DFT results

ThClF3 (space group C2/m); r2SCAN+rVV10; shear modulus: 28 GPa; Young's modulus: 74 GPa
TaNiB (space group P-62m); r2SCAN; shear modulus: 148.5 GPa; Young's modulus: 380 GPa
TiNb3Re4C2 (space group #99), spin-paired calculation; r2SCAN; shear modulus: 158 GPa; Young's modulus: 401 GPa
TaV2W2 (space group #139); r2SCAN; shear modulus: 60 GPa; Young's modulus: 167 GPa
Ba2Ca2Bi2O (space group #139); r2SCAN+rVV10; shear modulus: 28 GPa; Young's modulus: 68 GPa
LiMn15O32 (space group Fmmm); r2SCAN+U; shear modulus: 104 GPa; Young's modulus: 268 GPa
SrPd2As2 (space group #139); PBE; shear modulus: 32 GPa; Young's modulus: 86 GPa
ErRuSi (space group #62); PBE; shear modulus: 55.5 GPa; Young's modulus: 147 GPa
FeRuTe4 (space group #10); r2SCAN; shear modulus: 76.8 GPa; Young's modulus: 185 GPa
CeScPSe (space group #160); PBE; shear modulus: 48 GPa; Young's modulus: 118 GPa
HfTa2N2 (space group R-3m); r2SCAN; shear modulus: 88.8 GPa; Young's modulus: 241 GPa
Ba3CaAu2Bi2 (space group P42/mcm); r2SCAN+rVV10; shear modulus: 19 GPa; Young's modulus: 48 GPa
Ni2CuIn4Ga (space group #166), spin-paired calculation; r2SCAN; shear modulus: 46 GPa; Young's modulus: 119 GPa
Sr2GeAs2 (space group #14); r2SCAN+rVV10; shear modulus: 29 GPa; Young's modulus: 71 GPa
V3CrAl2C2 (space group #156); r2SCAN; shear modulus: 136 GPa; Young's modulus: 321 GPa
EuZnAsF (space group P4/nmm); r2SCAN; shear modulus: 34.5 GPa; Young's modulus: 87 GPa